At the HSE level, N on O's site in amorphous InGaZnO4 (cooled at 3 K/ps) (at an O site originally bonded to Ga at 1.85 Å, Zn at 1.96 Å, In at 2.16 Å, In at 2.38 Å) (remark: a learned potential made the glass; not checked against measurements, and a related check on crystals missed; one site in one model) shows an energy of reaction of ½N₂ with the oxygen vacancy of charge 0 to give a filled site of charge -1 (Fermi level at the bottom of the conduction band, negative if energetically favourable) of -0.32 eV and an energy of reaction of ½N₂ with the oxygen vacancy of charge +2 to give a filled site of charge -1 (Fermi level at the bottom of the conduction band, negative if energetically favourable) of -1.96 eV. According to r2SCAN+rVV10, the reaction Zn (adatom) + Ga (top layer) → Zn (top layer) + Ga (adatom) (incorporation of an adatom) on clean GaN(11-20) (1.14 nm² cell) has a Bader charge of the Zn atom (as an adatom) of 0.32 e and a Bader charge of the Zn atom (in the top layer) of 1.05 e. At the r2SCAN+rVV10 level, the reaction C2H5S* → C2H5* + S* at a full inhibitor layer of ethanethiol (bound by EtSH → C2H5S* + ½ H2; 6.1 per nm²) on pristine W(110) (A = 1.48 nm² per cell) (remark: other bonds change too) shows a S–C separation at the saddle point for the bond that breaks of 2.20 angstrom, a lower bound for the imaginary normal-mode frequency of the first-order saddle point of 325 cm⁻¹ and a zero-point correction to the energy barrier (ΔZPE‡) of -0.06 eV. At the scalar-relativistic r2SCAN level, a neutral N atom interacting with a neutral Mg atom in vacuum (lowest state identified, spin-unrestricted SCF) shows a ⟨S²⟩ at 1.3 Å of 0.75, a ⟨S²⟩ at 1.4 Å of 1.39, a ⟨S²⟩ at 1.5 Å of 1.37, a ⟨S²⟩ at 1.6 Å of 1.37, a ⟨S²⟩ at 1.8 Å of 1.40 and a ⟨S²⟩ at 2 Å of 3.76. At the ωB97M-V without VV10//ωB97X-D3(BJ) level, gaseous GaMeBr (name: bromo(methyl)gallium) (remark: not checked against measurements) shows a static isotropic electronic polarizability α_iso of 10.7 Å^3. At the r2SCAN+rVV10 level, a rearranged form of amorphous Si3N4 with NH2 and NH, after adsorbing 6.9 HCl per nm² (1.16 nm² cell) (remark: a rebuilt layer, which a real surface needn't reach; one patch of a glass that a learned potential made) shows a ΔE_vac vs. the unmodified surface (referenced to the potential deep in the slab) of 0.77 eV. According to r2SCAN+rVV10, rutile-type TiO₂ with 1 Zr substituted for Ti per 8 formula units ((110) thin film at an equibiaxial strain of 0%, C2/m phase, axes of the rutile prototype with a ≤ b) (remark: this method missed its lab check; for one orientation of the dopants; r2SCAN+rVV10 missed a lab check of how strain shifts anatase's soft mode; undoped rutile TiO2 comes out much too soft) has a frequency of the a-polarised soft phonon of 54 cm⁻¹, a soft phonon frequency for polarization along b of 54 cm⁻¹, a soft-mode frequency along the c axis of 79 cm⁻¹, a Δε_soft/ε_ion along a of 0.27, a Δε_soft/ε_ion along b of 0.27 and a soft-mode share of the c-axis lattice permittivity of 0.58. At the r2SCAN+rVV10 level, SbMe3 adsorbed on α-cristobalite SiO2(101) with 4.9 single silanols per nm² (intact molecule, surface coverage 0.61 nm^-2) shows a shortest nonbonded distance from Sb of the adsorbed species to H of the substrate surface of 2.69 angstrom and a largest change in Sb-C bond length on adsorption of -0.012 angstrom. At the rev-vdW-DF2 level, the band of the symmetric Ir-O stretch of O bonded to three Ir (4 modes per cell) on Ir(111), with a quarter layer of O in fcc hollows (2×2) (in-plane cell area of 1.0 nm²) shows a ⟨d⟩ of the stretching bonds of 2.052 angstrom. According to r2SCAN ΔSCF, Fᵢ in wurtzite GaN (P6₃mc) (charge -1, atom: N with 4 Ga at 1.91 to 2.00 Å and 1 F at 2.43 Å, 2.4 Å from the defect) (remark: such values missed their lab check) has a N 1s BE shift vs. pristine crystal of -0.78 eV, an initial-state component of the nitrogen 1s XPS chemical shift, referenced to the defect-free host of -0.81 eV and a final-state contribution to the N 1s core-level shift relative to the perfect crystal of 0.03 eV. At the r2SCAN-D4//ωB97X-D3(BJ) level, the gas-phase dissociative electron attachment e⁻ + MgH(OMe) → MgH⁻ + OCH3 (remark: not checked against measurements) shows a thermochemical threshold at 0 K of 3.16 eV. At the r2SCAN+rVV10 level, the polar Pca2₁ phase of HfO₂ with 6.25 cat.% La and 6.25 cat.% Ta ((001) growth plane, +2% biaxial strain, disorder represented by a single quasi-random Hf₂₈La₂Ta₂O₆₄ supercell) shows an effective coordination of La atoms of 6.8, an average first-shell bond length of La of 2.390 angstrom, an effective coordination of Hf atoms of 6.5, an average first-shell bond length of Hf of 2.142 angstrom, an effective coordination of Ta atoms of 6.2 and an average first-shell bond length of Ta of 2.042 angstrom. At the ωB97X-D3(BJ) level, gaseous Fe(NO)2⁻ (doublet, anion of: dinitrosyliron) (remark: a species has a lower electronic state than the one used; the ion may have a lower form) shows a Hirshfeld charge q(Fe) of -0.07 e, a least positive Hirshfeld charge on one nitrosyl ligand of -0.48 e, a most positive Hirshfeld charge on one nitrosyl ligand of -0.45 e, a net Hirshfeld spin population at the Fe site of 2.43, a lowest Hirshfeld spin population on one nitrosyl ligand of -1.48 and a highest Hirshfeld spin population on one nitrosyl ligand of 0.05. According to harmonic transition-state theory on rev-vdW-DF2, the reaction MoCp(CO)2(NO)* → MoCp(CO)(NO)* + CO* on Mo(110) precovered with 4.6 H per nm² (in-plane cell area 1.75 nm²) (remark: this method missed its lab check on clean surfaces' barriers; may be too fast, as any rise to the separated fragments isn't counted) has a 200 °C forward rate constant, log10(k/s⁻¹) of 7.3, a 300 °C forward rate constant, log10(k/s⁻¹) of 8.4, a 400 °C forward rate constant, log10(k/s⁻¹) of 9.1 and a log₁₀ of the reaction probability per gas-surface collision at 300 °C, without blocking by the layer of 0.0. According to rev-vdW-DF2 with spin-orbit coupling, a 3-layer WSe₂ nanosheet with mirror-symmetric AbA–BcB–AbA stacking (sites labeled bottom to top, uppercase for anions, carriers induced equally by top and bottom gates, Fermi-Dirac occupations at 300 K, frozen geometry) (remark: not checked against measurements) has a p_1/p_tot (layers numbered from the bottom) at hole doping p_tot = 0.3×10¹³ cm⁻² of 0.18, a p_2/p_tot (layers numbered from the bottom) at hole doping p_tot = 0.3×10¹³ cm⁻² of 0.64, a p_3/p_tot (layers numbered from the bottom) at hole doping p_tot = 0.3×10¹³ cm⁻² of 0.18, a fraction of the added charge held by layer 1 from the bottom with the stack doped to 0.3×10¹³ electrons per cm² of 0.31, a fraction of the added charge held by layer 2 from the bottom with the stack doped to 0.3×10¹³ electrons per cm² of 0.39 and a fraction of the added charge held by layer 3 from the bottom with the stack doped to 0.3×10¹³ electrons per cm² of 0.31. According to r²SCAN, tetragonal (P42/nmc) Hf0.5Zr0.5O2 with Ga on 6.25% of the cation sites and compensating vacancies on 1.56% of the O sites (clamped to the polar phase's (111) plane at -1% biaxial strain, in its own lowest orientation, one quasi-random Hf15Zr15Ga2O63 cell) (remark: not checked against measurements; the tetragonal cell is distorted, and is tetragonal only on average) has an average high-frequency dielectric constant ε∞ of 4.82. According to harmonic transition-state theory on r2SCAN+rVV10//rev-vdW-DF2, Al(CH₃)₂F(ads) → Al(CH₃)₂(ads) + F(ads) on IrAl(110) with mixed Al/Ir termination (remark: the same calculation in rev-vdW-DF2 missed its lab check on barriers) has a 200 °C forward rate constant, log10(k/s⁻¹) of 0.8, a 300 °C forward rate constant, log10(k/s⁻¹) of 3.0, a 400 °C forward rate constant, log10(k/s⁻¹) of 4.5, a log₁₀(k_−1/s⁻¹), reverse step, per site with θ = 1 for each reacting adsorbate, T = 300 °C of 11.8 and a log10 of the reactive sticking probability at 300 °C of 0.0. At the r2SCAN + Boltzmann transport with a constant mean free path level, CsCu₄Se₃ (P4/mmm) (r2SCAN-relaxed structure) (remark: this method missed its lab check; so anisotropic that a polycrystal's value can lie far from the mean) shows an ordinary Hall coefficient R0 at 295 K in a weak field parallel to a (negative for electron-like carriers) of 11.0 ×10⁻¹⁰ m³/C, a low-field ordinary Hall coefficient RH at 295 K for B ∥ c of 8.28 ×10⁻¹⁰ m³/C and a direction-averaged initial slope dρ_H/dB of the ordinary Hall resistivity at 295 K (negative if electron-like) of 10.1 ×10⁻¹⁰ m³/C. According to ωB97M-V/SMD//B3LYP-D4 with 12 explicit outer waters, aqueous [Hf(C2H3O2)(OH)(H2O)4]²⁺ (pentagonal bipyramidal, singlet, ligand bound by 2 carboxyl O; ligand, in any protonation state: acetate) has a total outer-water charge (IAO) of 0.68 e. At the ωB97X-D3(BJ) level, gaseous NbMe2⁻ (quintet, anion of: dimethylniobium) (remark: a ground state's spin is unsure) shows a Hirshfeld charge q(Nb) of -0.14 e, a q_Hirshfeld per Me ligand of -0.43 e, a net Hirshfeld spin population at the Nb site of 3.73 and a Hirshfeld spin on each CH₃ ligand of 0.14. According to r2SCAN+rVV10, the band of the rock of CH3 bonded to C (mixed with the C-C stretch of CH3 bonded to C; the higher in wavenumber of 2 such; 3 modes per cell) at the reacting site after the step Si-H* + Hf(NEtMe)4 → Si-Hf(NEtMe)3* + HNEtMe on Si(111):H with one H on every atop site (in-plane cell area of 1.2 nm²) (remark: not checked against measurements; this method's intensities are noisy on Si and Ge, and weak ones by twofold or more; the product may have lower forms) has a per-cell infrared absorption intensity for light polarized normal to the surface of 0.6 km/mol. At the rev-vdW-DF2 level, BH₂ adsorbed on the Ru(10-15) surface (remark: this method missed its lab check) shows a formation energy referenced to gas-phase BH₃ and H₂ of -2.71 eV. At the rev-vdW-DF2//r2SCAN+rVV10 level, the reaction Ag(PMe3)2* + Cl* → Ag vacancy + AgCl(PMe3)2(g) at a top Ag atom (originally bonded to 4 Cl) on (100) facet of AgCl (surface area of 1.81 nm² per cell) (remark: not checked against measurements; a state is an ion pair, not a neutral adsorbed molecule; a state may be metastable; the whole slab distorted, so it may not be the real surface) shows a desorption energy of the volatile etch product of 2.01 eV. According to one-shot HSE06 on r2SCAN+rVV10 orbitals and geometries, a substrate-free HfO₂ film with a thickness of 7 cation layers, cut parallel to the (101) plane of the polar Pca21 crystal (polar axis along c, clean surfaces) (remark: not checked against measurements; it may have no barrier to the lower form; only metastable; the k-mesh can miss a band edge) has a χ (bulk CBM, P⁺ surface) of 0.22 eV and an electron affinity (EA) based on the bulk conduction band edge, on the face with negative polarisation charge of 2.52 eV.